Computed values

We ran r²SCAN on PBEsol geometries on randomly placed interstitial O atoms in Rh in Fm-3m (12.0 per 100 lattice sites) and found that its approximate Rh share of the projected DOS at the Fermi level is 99 % and its approximate O share of the projected DOS at the Fermi level is 1 %.